r2SCAN+rVV10 gives Hf(MeCp)2Me(OMe) adsorbed on bare W(110) (adsorbed without dissociation, 0.67/nm²) (remark: partly dissociated, with a bond stretched by over 18%; at best metastable, as a reacted form is lower in r2SCAN+rVV10) a largest C-H bond length change, adsorbed minus free molecule of 0.086 Å. r2SCAN+rVV10 predicts that CoCp2 adsorbed on bare C54-TiSi2(001) (adsorbed without dissociation, 0.64/nm²) (remark: partly dissociated, with a bond stretched by over 18%; the thin slab distorts; the surface is metastable, as it has a lower form) has a largest C-H bond length change, adsorbed minus free molecule of 0.036 Å. r2SCAN+rVV10 predicts that SiMe2(NMe2)2 adsorbed on bare θ-TaN(0001), ending in Ta (adsorbed without dissociation, 1.12/nm²) (remark: the surface is metastable, as it has a lower form; at best metastable, as a reacted form is lower in r2SCAN+rVV10) has a largest C-H bond length change, adsorbed minus free molecule of 0.039 Å. r2SCAN+rVV10 predicts that W(NtBu)2(NMe2)2 adsorbed on Ru(0001), with a quarter layer of O in hcp hollows (2×2) (coverage 0.57 per nm², intact) has a largest C-H bond length change, adsorbed minus free molecule of 0.018 Å.